Simulation summary

AlRh in Pm3̄m, V_Rh–N complex, N adjacent to 4 Al and 1 Rh by r2SCAN -> d_min(N-Al) 1.95 angstrom, d_min(N-Rh) 2.09 angstrom, distance from N to the nearest ideal Rh lattice site (vacant) 1.20 angstrom
AlTi in P4/mmm, V_Ti–N complex, N adjacent to 2 Al and 3 Ti by r2SCAN (remark: run without spin, though r2SCAN would give the crystal moments) -> d_min(N-Al) 1.98 angstrom, d_min(N-Ti) 2.00 angstrom, distance from N to the nearest ideal Ti lattice site (vacant) 1.91 angstrom
Al in Fm3̄m, interstitial N paired with Ti substituting for Al, 108-site supercell, pair separation 4.34 Å, 1 common host neighbor, N coordinated by 4 Al by r2SCAN -> d_min(N-Al) 1.85 angstrom